{"formula": "Ti at the Σ5 (001) twist grain boundary in fcc Rh", "case": "one solute atom per 0.72 nm²", "xc": "RPBE", "remark": "the same calculation in r2SCAN missed its lab check", "solute binding energy at the most stable site relative to a substitutional site in bulk Rh, negative if bound [eV]": -0.14}
{"formula": "amorphous Ga-Zn oxide (Ga:Zn = 2:1)", "case": "Ga atom (bonded to 4 O at 1.82 to 1.86 Å) (the lower in coupling of 2 such), defect-free, quenched sample 1", "xc": "HSE06 on r²SCAN geometries", "remark": "such values missed their lab check; a learned potential made the glass", "⁷¹Ga quadrupole coupling constant (C_Q) [MHz]": -6.3}
{"formula": "the gas-phase dissociative electron attachment e⁻ + SeH(OMe) → Se(OMe)⁻ + H", "xc": "CCSD(T)//ωB97X-D3(BJ)", "remark": "not checked against measurements", "0 K thermochemical threshold energy [eV]": 1.12}
{"formula": "m-ZrO2 (011) slab in vacuum (P21/c, 8 cation layers)", "case": "replacement of 3 O by 2 N at an areal density of 1 per 38 Å² on each face", "xc": "r²SCAN on r²SCAN+rVV10 geometries", "remark": "not checked against measurements", "surface energy per unit area (mean of both faces, relative to the crystal and free NH3 and H2O at 0 K) [J/m^2]": 3.69, "energy with respect to the bulk monoclinic (P21/c) phase and isolated NH3 and H2O molecules at 0 K [meV per cation]": 1091.0, "energy of the substituted film plus released H2O minus that of the bare film plus consumed NH3, per 3 O replaced by 2 N [eV]": 4.966, "size of the vacuum-level shift from one face to the other [eV]": 0.00}
{"formula": "Si–Sn bond cleavage in SiH2(OH)-SnH3 (a cluster model of SiGeSn) by HF in aqueous solution", "case": "3 extra explicit H2O, [etchant] = 1 M, associative pathway", "xc": "DLPNO-CCSD(T)/CBS//B3LYP-D4 plus ωB97M-V/SMD solvation", "remark": "this method missed its lab check; in ωB97M-V/SMD it lies below a neighboring minimum, so is no barrier from that side", "Gibbs free energy of the first transition state (Si-F bond formation and 2 H transfers) relative to the separated reactants at 25 °C [kJ/mol]": 69.1, "ΔG(separated reactants → TS2) at 25 °C with 2 H transfers in TS2 [kJ/mol]": 66.8}
{"formula": "amorphous GaZnO_x (Ga/Zn = 1/1)", "case": "O atom (bonded to 1 Ga and 2 Zn at 1.80 to 1.95 Å), pristine, quenched model 2", "xc": "LAK on r²SCAN geometries", "remark": "such values missed their lab check; a learned potential made the glass", "¹⁷O C_Q [MHz]": 3.98}
{"formula": "Ce-alloyed polar Pca2₁ Hf0.5Zr0.5O2 with Ce on 6.25% of cation sites", "case": "ε = +1% (biaxial), (001) film, Hf15Zr15Ce2O64 SQS supercell, uniform P reversal, oxygen moving across the cation planes via a Pbcm structure", "xc": "PBEsol", "remark": "not checked against measurements", "barrier height for polarization switching [meV per formula unit]": 153.6, "ΔE(reversed − initial), same dopant site occupancy [meV per formula unit]": 0.1, "spontaneous polarization Ps (half the switched charge along c) [μC/cm²]": 69.7}
{"formula": "the gas-phase dissociative electron attachment e⁻ + W(CO)4(PH3) → W(CO)4⁻ + PH3", "xc": "B2GP-PLYP-D3(BJ)//ωB97X-D3(BJ)", "remark": "not checked against measurements", "0 K thermochemical threshold energy [eV]": -0.19}